DFT results

Calculations on Hg2OCl (space group P-1) with HISS yield a calculated widest gap near the Fermi level of 3.319 eV and a calculated gap between filled and empty levels of 3.319 eV. Calculations on In$_{10}$Al$_{4}$SiSb$_{13}$ (space group P1) with DFT-r2SCAN yield a lattice constant a of 7.821 Å, a lattice constant b of 7.846 Å and a lattice constant c of 16.30 Å. With TASK, we obtain for a substitutional Pd impurity in ferrite (Fe) (substitution level 1/32) a density of states within about 0.4 eV of the Fermi level of 0.691 states/eV per atom, a spin polarisation near the Fermi level of -66.82 %, a net spin moment of the cell of 87.12 μB and a largest spin moment on one atom of 2.911 μB. Calculations on the neutral Zr vacancy (site 1 of 2) in Zr$_{2}$MoN$_{3}$ (space group C2/m) (36-site supercell) with DFT-r2SCAN yield a density of states within about 0.4 eV of the Fermi level of 0.331 states/eV per atom. Calculations on a Ge substitutional on Si (next to 1 Ir, 1 Si and 7 Y) in Y$_{2}$IrSi$_{2}$ (space group C2/m) (substitution level 1/12) with DFT-r2SCAN yield a lattice constant a of 10.62 Å, a lattice constant b of 4.208 Å, a lattice constant c of 10.07 Å, a mean distance from the doped site to its 9 nearest neighbours of 2.926 Å and a change in volume per atom of 0.316 %. Calculations on the NbCrTe$_{5}$(001) surface (space group P2$_{1}$/m) (20.1 Å thick) with DFT-PBEsol yield a work function of 4.57 eV. With DFT-r2SCAN, we obtain for a neutral P vacancy (site 8 of 8) in InGa3Al4P8 (space group R3m) (48-atom cell) a mean outward shift of the defect site's first shell of neighbours of -0.276 Å and a largest shift of a host atom of 0.433 Å. With PET-MAD-S 1.6 (machine-learned potential), we obtain for Ba4SbAsH2 (space group Imma) a formation energy of -1.10 eV/atom. With HSE06+D3(BJ), we obtain for Hf$_{3}$TiBr$_{10}$I$_{2}$ (space group Cm) a magnetic moment of 0.12 μB/atom. With PBEsol+DMFT, we obtain for the (11-20) surface of TiMoC (space group R3m) (7.5 Å film) a largest lasting moment of a d shell in the paramagnet of 0.150 μB, a largest instantaneous moment of a d shell of 1.757 μB and a mass enhancement of the quasiparticles of 1.128. Calculations on the SrCoSi(100) surface (space group P4/nmm) (7.7 Å thick) with DFT-HSE06 yield a calculated band gap of 0.00 eV. Calculations on Na substituting for Al in AlN (space group F-43m) (1 in 27) with optB88-vdW yield a net spin moment of the cell of 1.999 μB and a largest spin moment on one atom of 0.265 μB. Calculations on neutral Sn on the Si site (site 5 of 12) in Sn$_{3}$GeSi$_{12}$ (space group Cm) (32-site supercell) with DFT-PBEsol (remark: doubtful: it relaxed to a cell whose proportions differ from the given one's by over 8%) yield a density of states within about 0.4 eV of the Fermi level of 0.160 states/eV per atom. Calculations on Mg3HfTi2N6 (space group C2/m) with r²SCAN-L yield a hole mass (harmonic mean over directions) of 0.455 m_e. With DFT-PBEsol, we obtain for Mg$_{2}$Mo$_{4}$Ni$_{5}$Rh (space group I4/mmm) a density of states within about 0.4 eV of the Fermi level of 0.753 states/eV per atom and an energy of mixing from MgMo2Rh3 and MgMo2Ni3 in the P4/mmm structure of 7.955 meV/atom. With DFT-PBEsol, we obtain for an I substitutional on S in Mg$_{2}$Zn$_{2}$STe$_{3}$ (space group Pm) (substitution level 1/4) (remark: doubtful) a substitution energy of 1.72 eV.